crystal; symmetry; case; functional; remark; result
alpha-alumina; R-3c; chlorine–gallium defect pair (ClO–GaAl), charge +2, spin 1/2, about C1 symmetry, nucleus: Al with 5 O at 1.77 to 2.04 Å and 1 Cl at 2.27 Å, 2.01 Å from the atom with the most spin; r²SCAN on HSE06 geometries; -; "²⁷Al nuclear quadrupole coupling constant (NQCC) 6.95 MHz; Voronoi atomic spin population ρ -0.005 electrons"
AlN (aluminum nitride); -; beryllium–magnesium defect pair (BeAl–MgAl), charge 0, spin 1, about C1 symmetry, nucleus: Al with 4 N at 1.83 to 1.89 Å, 1.89 Å from the atom with the most spin; PBEsol on HSE06 geometries; the sign means little, as η is near 1; ²⁷Al nuclear quadrupole coupling constant (NQCC) 4.75 MHz